Simulation summary

Formula, Symmetry, System, Functional, Remark, Energy per atom referenced to the Cm-ordered phase with 33% unlike pairs [meV/atom]
ordered SnS1.25Se0.75, "Cm, #8", "Cm ordering, 54% unlike pairs", r2SCAN meta-GGA, doubtful: it includes the strain energy of another functional's geometry, -4.098